First-principles data

Within HSE06 hybrid DFT, a neutral K vacancy defect in KCuTe (P-6m2) (24-atom cell, μ$_{i}$ = μ$_{i}$(pure element)) (remark: doubtful: it includes the strain energy of another functional's geometry) is found to have a formation energy E$_{f}$ of 2.29 eV.

Within r²SCAN+rVV10, a neutral Ti vacancy (site 1 of 2) in Ti2Mn2Rh2GaAl (P-4m2) (32-atom cell, from the pure elements) (remark: doubtful: it includes the strain energy of another functional's geometry) is found to have a formation energy E$_{f}$ of 0.34 eV.

Within MACE-MPA-0 (machine-learned potential), neutral antisite As on the P sublattice (site 1 of 2) in Ga$_{3}$P$_{2}$As (Cc) (36-atom cell, μ$_{i}$ = μ$_{i}$(pure element)) is found to have a formation energy E$_{f}$ of 0.20 eV.

Within DFT (PBEsol), a neutral Ba vacancy defect in rhombohedral Ba2LaRuO6 (R-3, no. 148) (30-atom cell, from the pure elements) (remark: not the ground state) is found to have a formation energy E$_{f}$ of 6.63 eV.

Neutral antisite Mg on the In sublattice in Mg$_{2}$Ni$_{3}$In (P6$_{3}$/mmc) (36-atom cell, μ$_{i}$ = μ$_{i}$(pure element)) was studied in DFT-LDA (remark: doubtful: it includes the strain energy of another functional's geometry), where its formation energy E$_{f}$ equals 0.64 eV.

A neutral Co-on-Cr antisite in CrCo3 (P4/mmm) (32-atom cell, Co-rich) was studied in PET-OMat-S (machine-learned potential), where its formation energy E$_{f}$ equals 0.24 eV.

Within DFT (PBEsol), neutral interstitial N in Ba$_{3}$Pd$_{4}$Au$_{4}$ (I-42m) (33-atom cell, μ$_{i}$ = μ$_{i}$(pure element)) is found to have a formation energy E$_{f}$ of 1.20 eV.

Within SCAN, a neutral C vacancy in Ge7C (R3m) (under -1.6% of biaxial strain in the (111) plane, 32-atom cell, Ge-rich) (remark: doubtful: it includes the strain energy of another functional's geometry) is found to have a formation energy E$_{f}$ of 2.26 eV.

Within MS0, a neutral N vacancy defect (site 3 of 3) in K$_{2}$FeCuC$_{6}$N$_{6}$ (P-1) (32-atom cell, μ$_{i}$ = μ$_{i}$(pure element)) (remark: doubtful: it includes the strain energy of another functional's geometry) is found to have a formation energy E$_{f}$ of 4.29 eV.

A neutral Ir vacancy defect (next to 12 Ir) in Ir$_{2}$Rh (P4/mmm) (54-atom supercell, Ir-rich conditions) was studied in DFT (PBEsol), where its formation energy E$_{f}$ equals 2.07 eV.

A neutral Ag vacancy in IrAg2Zn5 (C2/m) (32-atom cell, from the pure elements) was studied in DFT (PBEsol), where its formation energy E$_{f}$ equals 0.73 eV.

A neutral Ti vacancy defect (site 2 of 3) in Ti$_{5}$Se$_{8}$ (C2/m) (26-atom supercell, Se-rich conditions) was studied in rev-vdW-DF2 (remark: doubtful: it includes the strain energy of another functional's geometry), where its formation energy E$_{f}$ equals 0.07 eV.